When rhombohedral barium metatitanate is calculated with ωB97X, the calculated smallest direct gap is 9.070 eV. As measured, BaTiO3 (tetragonal, P4mm) has a smallest direct gap of 3.13 eV (single crystal, 298 K, from k^2 extrapolation, optical absorption edge).